Simulation summary

Formula  Symmetry  System  Functional  Remark  Result
Cu  Fm-3m, #225  pair of substitutional silicon (replacing copper) and interstitial boron atoms, 4.05 Å pair in a 108-site cell, 1 host atom common to both first shells, B–Cu coordination number 6  PBEsol on rescaled r2SCAN geometries  not checked against measurements; the lone B has another site of nearly the same energy; may not be converged with the k-mesh  E<sub>bind</sub> (> 0 attractive, < 0 repulsive) 0.009 eV
one Cr atom on free-standing monolayer 1H-MoS2 with O in place of both S atoms of one column  -  -  r2SCAN+rVV10  this method missed its lab check  maximum binding energy over all sites, relative to the free atom (positive = bound) 1.52 eV; adsorption energy at the most stable site relative to bulk Cr, negative if more stable than the bulk 2.23 eV; ΔE<sub>min</sub> (ref. adatom on pristine sheet) -0.15 eV
single Cu atom on S-deficient freestanding monolayer 1T-SnS<sub>2</sub>, one S atom removed from the top surface  -  -  RPBE on r2SCAN+rVV10 geometries  the same calculation in r2SCAN+rVV10 missed its lab check  maximum binding energy over all sites, relative to the free atom (positive = bound) 2.99 eV; energy at the penetration transition state, referenced to the free atom -1.00 eV; ΔE<sub>min</sub> (ref. adatom on pristine sheet) -0.78 eV; energy of the penetration transition state referenced to the adatom on the pristine sheet 1.22 eV
single V atom on S-deficient freestanding monolayer 1T-HfS<sub>2</sub>, one S atom removed from the top surface  -  -  RPBE on r2SCAN+rVV10 geometries  the same calculation in r2SCAN+rVV10 missed its lab check  maximum binding energy over all sites, relative to the free atom (positive = bound) 3.58 eV; energy at the penetration transition state, referenced to the free atom -0.83 eV; ΔE<sub>min</sub> (ref. adatom on pristine sheet) -0.35 eV; energy of the penetration transition state referenced to the adatom on the pristine sheet 2.39 eV
Mn/h-BN (one Mn atom, pristine unsupported monolayer)  -  -  HSE06+rVV10 on r2SCAN+rVV10 geometries  the same calculation in r2SCAN+rVV10 missed its lab check  maximum binding energy over all sites, relative to the free atom (positive = bound) 0.18 eV; energy at the penetration transition state, referenced to the free atom 7.13 eV
Mo  Im-3m, #229  defect pair of interstitial oxygen and off-center fluorine substituting for molybdenum, supercell of 108 sites, d(F–O) = 2.58 Å, no host neighbors in common, CN(F–Mo) = 4, CN(O–Mo) = 5  PBEsol on rescaled r2SCAN geometries  not checked against measurements; may include binding to the vacancy beside F; the interaction reaches far, so further shells and periodic images may matter  E<sub>bind</sub> (> 0 attractive, < 0 repulsive) 1.289 eV
lone niobium (Nb) atom on free-standing monolayer h-BN with a six-atom vacancy (one ring) singly H-terminated at each of 6 rim atoms  -  -  HSE06+rVV10 on r2SCAN+rVV10 geometries  the same calculation in r2SCAN+rVV10 missed its lab check  maximum binding energy over all sites, relative to the free atom (positive = bound) 1.27 eV; energy at the penetration transition state, referenced to the free atom -0.68 eV; ΔE<sub>min</sub> (ref. adatom on pristine sheet) -0.35 eV; energy of the penetration transition state referenced to the adatom on the pristine sheet 0.24 eV
lone molybdenum adatom on suspended monolayer graphene with a subnanometre one-ring pore (six C atoms removed) whose 6 edge atoms are each capped by one hydrogen atom  -  -  r2SCAN+rVV10  this method missed its lab check; a lower state that displaces an atom of the sheet isn't counted  maximum binding energy over all sites, relative to the free atom (positive = bound) 0.56 eV; adsorption energy at the most stable site relative to bulk Mo, negative if more stable than the bulk 5.43 eV; ΔE<sub>min</sub> (ref. adatom on pristine sheet) -0.27 eV
one Ir atom on free-standing graphene with a single C vacancy, at 4% biaxial tension  -  -  RPBE on r2SCAN+rVV10 geometries  the same calculation in r2SCAN+rVV10 missed its lab check  maximum binding energy over all sites, relative to the free atom (positive = bound) 9.44 eV; energy at the penetration transition state, referenced to the free atom -7.55 eV; ΔE<sub>min</sub> (ref. adatom on pristine sheet) -8.49 eV; energy of the penetration transition state referenced to the adatom on the pristine sheet -6.59 eV
lone titanium adatom on suspended monolayer graphene with a subnanometre one-ring pore (six C atoms removed) whose 6 edge atoms are each capped by one fluorine atom  -  -  HSE06+rVV10 on r2SCAN+rVV10 geometries  the same calculation in r2SCAN+rVV10 missed its lab check; a lower state that displaces an atom of the sheet isn't counted  maximum binding energy over all sites, relative to the free atom (positive = bound) 1.64 eV; ΔE<sub>min</sub> (ref. adatom on pristine sheet) -0.30 eV
one Zr atom on free-standing monolayer 1H-TaS2 with two S vacancies, one in each face and as close as they can be  -  -  RPBE on rev-vdW-DF2 geometries  the same calculation in r2SCAN+rVV10 missed its lab check  maximum binding energy over all sites, relative to the free atom (positive = bound) 6.42 eV; energy at the penetration transition state, referenced to the free atom -3.75 eV; ΔE<sub>min</sub> (ref. adatom on pristine sheet) 0.13 eV; energy of the penetration transition state referenced to the adatom on the pristine sheet 2.80 eV
one Au atom on a free-standing trigonal-prismatic (1H) MoS<sub>2</sub> monolayer with two adjacent S top-bottom pairs missing  -  -  RPBE on r2SCAN+rVV10 geometries  the same calculation in r2SCAN+rVV10 missed its lab check  maximum binding energy over all sites, relative to the free atom (positive = bound) 2.22 eV; energy at the penetration transition state, referenced to the free atom 0.54 eV; ΔE<sub>min</sub> (ref. adatom on pristine sheet) -1.89 eV; energy of the penetration transition state referenced to the adatom on the pristine sheet 0.87 eV